{"formula": "CdO(100) (Fm-3m)/Bi2SiO5(100) (Cmc21) heterojunction", "xc": "r²SCAN+rVV10 with HSE06 band edges", "valence band offset (CdO relative to Bi2SiO5) [eV]": 0.370, "conduction band offset (CdO relative to Bi2SiO5) [eV]": -2.49}
{"formula": "R-3m RbSmSe2(10-14) on R-3m RbHoSe2(10-14)", "xc": "r²SCAN+rVV10 with HSE06 band edges", "remark": "4f levels left out", "valence band offset (RbSmSe2 relative to RbHoSe2) [eV]": 0.0175, "conduction band offset (RbSmSe2 relative to RbHoSe2) [eV]": -0.0351}
{"formula": "KMgF3(100) (Pm-3m)/Ba3MgNb2O9(01-11) (P-3m1) heterojunction", "xc": "r²SCAN+rVV10 with HSE06 band edges", "valence band offset (KMgF3 relative to Ba3MgNb2O9) [eV]": -3.47, "conduction band offset (KMgF3 relative to Ba3MgNb2O9) [eV]": 2.07}
{"formula": "PbF2(111) (Fm-3m)/GaAs(111)B (F-43m) heterojunction, lattice match 2", "xc": "r²SCAN+rVV10 with HSE06 band edges", "valence band offset (PbF2 relative to GaAs) [eV]": -3.79, "conduction band offset (PbF2 relative to GaAs) [eV]": 0.328}
{"formula": "ZrO2(110) (Pca21)/SrSb2O6(10-11) (P-31m) heterojunction, lattice match 3", "xc": "r²SCAN+rVV10 with HSE06 band edges", "valence band offset (ZrO2 relative to SrSb2O6) [eV]": 0.618, "conduction band offset (ZrO2 relative to SrSb2O6) [eV]": 1.26}
{"formula": "TlInTe2(100) (I4/mcm)/KInTe2(100) (I4/mcm) heterojunction", "xc": "r²SCAN+rVV10 with HSE06 band edges", "valence band offset (TlInTe2 relative to KInTe2) [eV]": 0.594, "conduction band offset (TlInTe2 relative to KInTe2) [eV]": -0.103}
{"formula": "SrTiO3(110) (Pm-3m)/BaTiO3(11-20) (R3m) heterojunction", "xc": "r²SCAN+rVV10 with HSE06 band edges", "valence band offset (SrTiO3 relative to BaTiO3) [eV]": 0.0384, "conduction band offset (SrTiO3 relative to BaTiO3) [eV]": -0.293, "measured": "the interface of SrTiO3 with BaTiO3: valence band offset = 0 eV (in size)"}
{"formula": "NdOCl(001) (P4/nmm)/GaAs(100) (F-43m) heterojunction", "xc": "r²SCAN+rVV10 with HSE06 band edges", "remark": "4f levels left out", "valence band offset (NdOCl relative to GaAs) [eV]": -3.22, "conduction band offset (NdOCl relative to GaAs) [eV]": 1.41}
{"formula": "ZnTe(111)B (F-43m)/KErTe2(0001) (R-3m) heterojunction", "xc": "r²SCAN+rVV10 with HSE06 band edges", "remark": "4f levels left out", "valence band offset (ZnTe relative to KErTe2) [eV]": 0.671, "conduction band offset (ZnTe relative to KErTe2) [eV]": 1.06}
{"formula": "SrHCl(001) (P4/nmm)/CsPbBr3(010) (Pnma) heterojunction", "xc": "r²SCAN+rVV10 with HSE06 band edges", "valence band offset (SrHCl relative to CsPbBr3) [eV]": -1.24, "conduction band offset (SrHCl relative to CsPbBr3) [eV]": 2.13}
{"formula": "K2PtS2(011) (Immm)/TiS2(0001) (P-3m1) heterojunction", "xc": "r²SCAN+rVV10 with HSE06 band edges", "valence band offset (K2PtS2 relative to TiS2) [eV]": -0.239, "conduction band offset (K2PtS2 relative to TiS2) [eV]": 1.55}
{"formula": "F-43m AlP(110) on Fd-3m Si(110)", "xc": "r²SCAN+rVV10 with HSE06 band edges", "valence band offset (AlP relative to Si) [eV]": -1.14, "conduction band offset (AlP relative to Si) [eV]": 0.00983, "measured": "the interface of AlP with Si: valence band offset = 1.35 eV (Si's edge is the higher)"}
{"formula": "CdBr2(0001) (P63mc) [4H polytype]/SmSI(0001) (R-3m) heterojunction", "xc": "r²SCAN+rVV10 with HSE06 band edges", "remark": "4f levels left out", "valence band offset (CdBr2 relative to SmSI) [eV]": -1.23, "conduction band offset (CdBr2 relative to SmSI) [eV]": -0.522}
{"formula": "MgI2(0001) (P-3m1)/MgB9N(10-11) (R-3m) heterojunction", "xc": "r²SCAN+rVV10 with HSE06 band edges", "valence band offset (MgI2 relative to MgB9N) [eV]": -2.17, "conduction band offset (MgI2 relative to MgB9N) [eV]": -0.388}
{"formula": "CdF2(111) (Fm-3m)/MgSe2(110) (Pa-3) heterojunction, lattice match 2", "xc": "r²SCAN+rVV10 with HSE06 band edges", "valence band offset (CdF2 relative to MgSe2) [eV]": -4.36, "conduction band offset (CdF2 relative to MgSe2) [eV]": -1.80}
{"formula": "MgO(100) (Fm-3m)/NiO(100) (Fm-3m) heterojunction", "xc": "r²SCAN+rVV10 with HSE06 band edges", "valence band offset (MgO relative to NiO) [eV]": -1.21, "conduction band offset (MgO relative to NiO) [eV]": 0.856}